Simulation summary

* monoclinic HfO2 (P21/c), W on Hf's site next to a vacancy of O, on the O site with 4 Hf neighbours at a mean 2.20 Å, net spin 2 μB at charge +2 and 1 μB at charge +1, in a metastable form at charge +2: DFT (r2SCAN) mass-weighted displacement ΔQ between charge states +2 and +1 3.43 amu^½ Å, maximum displacement of any atom between the q = +2 and q = +1 geometries 0.15 Å
* wurtzite AlN (P63mc), Hf on Al's site next to interstitial H, charge 0: DFT (r2SCAN) (remark: such values missed their lab check) mean N 1s BE shift vs. defect-free bulk in the initial-state approximation (2 atoms 2.0 Å from the defect centre, lower-valued of 2 groups at this distance) -0.03 eV, initial-state chemical shift of the nitrogen 1s binding energy, referenced to the perfect lattice, for the atom with the higher value of 2 distinct kinds lying 2.0 Å from the centre of the defect 0.24 eV, initial-state N 1s core-level binding-energy shift relative to the perfect crystal (single atom 2.9 Å from the defect center, lower value of the 2 inequivalent sites at that distance) -0.38 eV, N 1s BE(defective) − BE(pristine), initial state only, 2-atom mean for the higher-valued of 2 kinds of site at 2.9 Å from the defect centre -0.14 eV, ΔE_B(N 1s) w.r.t. perfect bulk (initial-state approx., 1 atom, 3.0 Å from defect center) 0.03 eV, ΔE_B(N 1s) w.r.t. perfect bulk (initial-state approx., 1 atom, 3.4 Å from defect center) 0.44 eV
* C1 W1 (P-6m2, #187), vacancy-mediated migration of palladium, on C's site, paired with a vacancy of C: PBEsol on r2SCAN geometries (remark: the same calculation in r2SCAN missed its lab check; an upper bound) diffusion activation energy at constant vacancy concentration 2.84 eV
* amorphous InGaZnO_x (In/Ga/Zn molar ratio 2/3/1), Zn atom (bonded to 5 O; 3.86 Å from the defect) at an O vacancy with one H 3.9 Å away (charge -1; as H on metal; the missing O was bonded to 1 In, 2 Ga and 1 Zn; the metals nearest to the vacant site are Zn at 1.5 Å, Ga at 1.8 Å, Ga at 2.1 Å, Zn at 2.6 Å and In at 3.6 Å): DFT (r2SCAN) (remark: such values missed their lab check; a learned potential made the glass; metals trap two of the electrons, and in HSE06 such forms are almost never as stable as charge +1; the sign means little, as η is near 1) electric quadrupole interaction constant C_Q(⁶⁷Zn) 18.4 MHz, quadrupolar asymmetry parameter η_Q 0.93
* c-SrTiO3:W (Pm-3m) with W_Ti on 6.25% of Ti sites, 1.0×10²¹ cm⁻³, periodic array of neutral dopants, at the undoped r2SCAN lattice, no spin-orbit coupling: LAK on r2SCAN geometries (remark: not checked against measurements) energy of the lowest VBM-derived level in the doped crystal relative to the undoped VBM -0.235 eV, spectral weight in the lowest-energy level arising from valence band edge splitting 19 %, shift caused by doping in the second lowest of the levels split from the top of the valence band -0.084 eV, spectral weight carried by the second-lowest component of the split valence band maximum 79 %
* gas-phase dissociative electron attachment e⁻ + Ni(OH)(iPr-amd) → Ni(OH)⁻ + iPr-amd, iPr-amd: N,N'-diisopropylacetamidinato: ωB97M-V//ωB97X-D3(BJ) (remark: not checked against measurements; a ground state's spin is unsure) thermochemical threshold at 0 K 2.75 eV
* ordered PbZr0.5Ti0.5O3 (R3m, #160), vanadium atom occupying a lead lattice site, on the 3a site with 9 O neighbours at a mean 2.77 Å, with the pure elements as reservoirs: rev-vdW-DF2 with HSE06 band edges (remark: not checked against measurements) defect formation energy at mid-gap -1.07 eV, ground-state defect charge for E_F − E_V = E_g/2 3 e
* isolated Re adatom on F-passivated Si(111) with one F per top-layer Si atom: r2SCAN+rVV10 (remark: this method missed its lab check on metal adatoms; may depend on the cell and k-mesh; an idealized termination; one such structure, met by chance) ΔE_ads relative to the free atom, after incorporation into or rearrangement of the surface -4.799 eV
* alpha-Al2O3 (0001) after chlorination, with 5.1 singly coordinated Cl and 5.1 bridging OH per nm², etch step *AlCl + HF(g) → *AlCl-F + H (on 1 O) (HF splitting its H-F bond), 1.37 nm² cell: r2SCAN+rVV10 (remark: the saddle may be that of another motion; charges from the smooth valence density) overall Bader (AIM) charge on the atoms of gas-phase origin at the TS geometry -0.05 e
* amorphous Ga-Zn oxide (Ga:Zn = 1:1), O atom (neighbours Ga at 1.85 Å (which has 3 O), Ga at 1.88 Å (4 O), Zn at 1.92 Å (3 O); 2.8 Å from the defect) at an O vacancy (charge 0; the missing O was bonded to 2 Ga and 2 Zn; nearest metals Zn at 1.7 Å, Ga at 1.8 Å, Ga at 1.8 Å, Zn at 2.6 Å and Zn at 3.1 Å), 1 eV broadening, energy scale calibrated to ZnO's measured peak: LAK with a full core hole on r2SCAN geometries (remark: such values missed their lab check; a learned potential made the glass) O K-edge absorption threshold (taken at a cross-section of 0.25 Mb) 532.35 eV, center of gravity of the O K-edge absorption from 528 to 548 eV 538.79 eV, O K-edge XAS peak position (1st of 3 peaks) 533.5 eV, O K-edge absorption peak energy (2nd of 3 peaks) 537.1 eV, O K-edge XANES peak position (peak 3 of 3) 546.3 eV
* ZrAl (Cmcm), antisite disorder, long-range order parameter 0.00, where 1 is ordered and 0 random, atoms at rest, averaged over directions: r2SCAN + Kubo-Greenwood on PBEsol geometries (remark: not checked against measurements; the lattice partly rebuilt itself on relaxing; a cell changed shape, which a film might not allow) ρ_0 188 μΩ-cm
* Al1 Mo3 (Pm-3n, #223), Ar_i, most stable site, Ar next to 3 Mo and 2 Al: DFT (r2SCAN) (remark: rough, from a coarse k-mesh) Ω_rel 23.3 Å³